Calculated properties

compound; symmetry; method; remark; formation energy from the elements [eV atom⁻¹]; lab value
Al2RuB6; R-3m; DFT-r2SCAN; doubtful: it includes the strain energy of another functional's geometry; -0.01; -
AgCuBr2; P-4m2; DFT-PBE; doubtful: it includes the strain energy of another functional's geometry; -0.34; -
Sn3TeSe5; P3m1; MACE-MPA-0 (machine-learned potential); doubtful: it includes the strain energy of another functional's geometry; -0.29; -
PbSnHfTiO6; F-43m; DFT-PBEsol; -; -2.47; -
ilmenite NbNaO3; -; DFT-PBEsol; -; -2.58; NbNaO3 (Pbcm): formation enthalpy -1315.9 kJ/mol (298 K)
sphalerite ZnSe; -; DFT-PBEsol; -; -0.60; formation enthalpy -163 kJ/mol (298 K)
Ga8CoLu2; P4/mmm; BLYP; -; -0.33; -
Zr3Si3N8; C2; MACE-MPA-0 (machine-learned potential); -; -1.13; -
B2AsSb; R3m; DFT-PBE; -; 0.25; -
Cd3PAs; Cmme; MACE-MPA-0 (machine-learned potential); -; 0.09; -
Ge3Hf3N8; Pm; PET-OMat-S (machine-learned potential); -; -0.77; -
ordered HfSe1.5Te0.5; P21/m; PBE+D3(BJ); -; -1.20; -